First-principles data

1. triclinic ordered Ta1.5Nb1.5PN2 (space group P1, No. 1): DFT (PBE) TaNbP2–TaNbN2 mixing energy (C2 endmembers as reference) 289.0 meV atom⁻¹
2. monoclinic N5Nb3PTa3 (space group C2, No. 5): LAK (remark: doubtful: it includes the strain energy of another functional's geometry) TaNbP2–TaNbN2 mixing energy (C2 endmembers as reference) 169.7 meV atom⁻¹